DFT results

With OFR2, we obtain for Au2Ga [Fm-3m] a formation energy of -0.11 eV per atom. Calculations on LaZn2Si2N [P4/mmm] with PBEsol yield a formation energy of -0.23 eV per atom. With PBEsol, we obtain for PbAs2O6 [P-31m] a formation energy of -1.38 eV per atom. With r2SCAN, we obtain for Hg8SeTe7 [Pmm2] a formation energy of -0.20 eV per atom. Calculations on RhNiSi3Ge [P21/m] with r2SCAN yield a formation energy of -0.35 eV per atom. Calculations on SrMgPd4Sn2 [R-3m] with WC (remark: doubtful: it includes the strain energy of another functional's geometry) yield a formation energy of -0.70 eV per atom. Calculations on HfZrTa2N4 [R3m] with LDA (remark: doubtful: it includes the strain energy of another functional's geometry) yield a formation energy of -1.97 eV per atom. With PBEsol, we obtain for RbCaSbBr6 [P-31m] a formation energy of -1.46 eV per atom.